DFT results

monoclinic HfO2, O(i)–H(i) center, charge 0, spin 1/2, about C1 symmetry, nucleus: Hf with 7 O at 2.04 to 2.24 Å, 4.32 Å from the atom with the most spin
functional: r²SCAN on HSE06 geometries
remark: this charge is never the stable one; the isotropic part lacks core polarization
isotropic ¹⁷⁷Hf hyperfine coupling a: 7.64 MHz
axial ¹⁷⁷Hf hyperfine coupling b (A∥ = a + 2b): 1.26 MHz